Simulation summary

We ran HSE06 on Rb2NaInI3Cl in Pm, #6 and found that its calculated VBM–CBM gap is 3.53 eV. We ran PBEsol on Hf2Si in I4/mcm, #140 and found that its volume is 18.2 Å³ per atom. We ran PET-OMAD-S (machine-learned potential) on RbLiCaSe2 in I-4m2, #119 and found that its second-order elastic constant C44 is 0.77 GPa and its Poisson's ratio from the Hill-averaged bulk and shear moduli is 0.366. When Ta4Mo in R-3m, #166 (+2.25% uniaxial strain along [11-20]) is calculated with EAM (force field) (remark: without LO-TO splitting), the ω_max(Γ) is 186 1/cm.